DFT results

α-cristobalite SiO₂(101) with 4.9 Si-CH₃ per nm² and adsorbed NH₂, associative (non-dissociative) adsorption at 0.61 nm⁻² | r2SCAN+rVV10 (remark: not checked against measurements) | binding energy to the surface (negative if bound): -0.29 eV